Calculated properties

## a shorted capacitor of wurtzite Al0.67Sc0.33N (0001) between Mo(110) electrodes, 8 cation planes thick, ordered alloy with zigzag chains of the rarer cation, bcc Mo strained to fit the film, abrupt single-domain model, with Hf in place of all the outermost cations at its top interface, polarized away from the top interface
RPBE on r2SCAN+rVV10 geometries results
remark: not checked against measurements
out-of-plane electric field in the film (negative if it opposes the polarization): 2.6 MV/cm

## cubic calcium fluoride, (O_F–O_F) defect complex, lowest-energy configuration for each charge state
HSE results
remark: not checked against measurements
transition level above valence band (+2/+1): 2.34 eV

## amorphous Ga-Zn-O with Ga:Zn = 5:1, O atom (neighbours Ga at 1.82 Å (which has 4 O), Ga at 1.96 Å (4 O), Zn at 2.07 Å (6 O)), pristine, quenched model 6, 1 eV broadening, energies calibrated against the measured ZnO peak
r2SCAN with a full core hole results
remark: such values missed their lab check; a learned potential made the glass
onset of the O K-edge absorption (where the cross-section reaches 0.25 Mb): 531.85 eV
centroid of the O K-edge absorption (over 528 to 548 eV): 538.63 eV
peak energy of the O K-edge absorption (1st of 2 peaks): 533.4 eV
peak energy of the O K-edge absorption (2nd of 2 peaks): 541.3 eV

## bare Rh(111) following nitrogen adsorption, 1.3 × 10¹⁴ cm⁻² N added, removal of one surface atom as Rh(g), A = 0.75 nm² per surface cell
RPBE//r2SCAN+rVV10 results
remark: not checked against measurements; an upper bound; its electronic state is in doubt; r2SCAN+rVV10's magnetism here may be an artefact
removal energy (at the easiest site found, with any ligands taken from the surface): 6.37 eV